{"compound": "wurtzite gallium mononitride", "system": "Cr-on-Ga substitution, charge +1, spin 1, about C3v symmetry, nucleus: Ga with 4 N at 1.94 to 1.95 Å, 5.52 Å from the atom with the most spin, mean of 3 alike", "method": "HSE06", "remark": "the isotropic part lacks core polarization", "⁶⁹Ga isotropic hyperfine coupling [MHz]": 0.98, "anisotropic part (A∥ − a_iso)/2 of the ⁶⁹Ga hyperfine interaction [MHz]": 0.12}
{"compound": "indium gallium zinc oxide", "space_group": "P2/m", "system": "Si–vacancy defect pair (Si_Ga–V_Zn), Ga and Zn ordered in rows, charge 0, spin 1/2, about C1 symmetry, nucleus: Ga with 4 O at 1.83 to 1.88 Å, 2.45 Å from the atom with the most spin", "method": "r2SCAN on HSE06 geometries", "remark": "this charge is never the stable one; the isotropic part lacks core polarization; in a test radical the isotropic part was over 25% off the all-electron value", "⁶⁹Ga isotropic hyperfine coupling [MHz]": -49.9, "anisotropic part (A∥ − a_iso)/2 of the ⁶⁹Ga hyperfine interaction [MHz]": 0.85}
{"compound": "β-gallium sesquioxide", "space_group": "C2/m", "system": "Fe-on-Ga substitution, charge 0, spin 5/2, on the Ga site with 6 O at a mean 2.00 Å, about Cs symmetry, nucleus: Ga with 6 O at 1.94 to 2.07 Å, 3.05 Å from the atom with the most spin, mean of 2 alike", "method": "r2SCAN on HSE06 geometries", "remark": "the isotropic part lacks core polarization; in a test radical the isotropic part was over 25% off the all-electron value", "⁶⁹Ga isotropic hyperfine coupling [MHz]": 4.67, "anisotropic part (A∥ − a_iso)/2 of the ⁶⁹Ga hyperfine interaction [MHz]": 0.71}
{"compound": "zincblende gallium monophosphide", "system": "O-on-P substitution, charge 0, spin 1/2, about C3v symmetry, nucleus: Ga with 1 O at 2.00 Å and 3 P at 2.36 to 2.40 Å, 3.74 Å from the atom with the most spin, mean of 3 alike", "method": "DD-PBE0 on HSE06 geometries", "remark": "the isotropic part lacks core polarization", "⁶⁹Ga isotropic hyperfine coupling [MHz]": 73.5, "anisotropic part (A∥ − a_iso)/2 of the ⁶⁹Ga hyperfine interaction [MHz]": 6.38}
{"compound": "HfZrO4", "space_group": "Pc", "system": "Ga on Hf's site, polar orthorhombic phase, Hf and Zr in alternate (001) planes, charge +1, spin 1, about C1 symmetry, nucleus: Ga with 5 O at 1.90 to 2.04 Å, part of the defect, 2.01 Å from the atom with the most spin", "method": "r2SCAN on HSE06 geometries", "remark": "a lower, rearranged state exists; the isotropic part lacks core polarization; in a test radical the isotropic part was over 25% off the all-electron value", "⁶⁹Ga isotropic hyperfine coupling [MHz]": -48.9, "anisotropic part (A∥ − a_iso)/2 of the ⁶⁹Ga hyperfine interaction [MHz]": -0.74}
{"compound": "zinc-blende GaAs", "space_group": "F-43m", "system": "vacancy of As, charge 0, spin 1/2, about Cs symmetry, nucleus: Ga with 4 As at 2.45 to 2.46 Å, 4.14 Å from the atom with the most spin, mean of 2 alike", "method": "r2SCAN on HSE06 geometries", "remark": "this charge is never the stable one; the isotropic part lacks core polarization; in a test radical the isotropic part was over 25% off the all-electron value", "⁶⁹Ga isotropic hyperfine coupling [MHz]": 142, "anisotropic part (A∥ − a_iso)/2 of the ⁶⁹Ga hyperfine interaction [MHz]": 6.58}